Simulation summary

trigonal LiGaS2 (lithium gallium sulfide) (space group P-3m1, no. 164) (+3% equibiaxial strain in (0001), other strain components zero) was studied in PBEsol (remark: without LO-TO splitting), where its maximum zone-center phonon frequency (no LO-TO splitting) equals 355 cm⁻¹. An isolated sheet of AuAlSe2 was studied in MACE-MPA-0 (machine-learned potential) (remark: doubtful: it relaxed to a cell whose proportions differ from the given one's by over 8%; without LO-TO splitting), where its maximum zone-center phonon frequency (no LO-TO splitting) equals 353 cm⁻¹. trigonal ordered In1.5Al1.5NAs2 (space group P3m1, no. 156) was studied in MACE-MPA-0 (machine-learned potential) (remark: without LO-TO splitting), where its maximum zone-center phonon frequency (no LO-TO splitting) equals 618 cm⁻¹. NiAgIn4 (space group I422) was studied in PBE (remark: without LO-TO splitting), where its maximum zone-center phonon frequency (no LO-TO splitting) equals 185 cm⁻¹.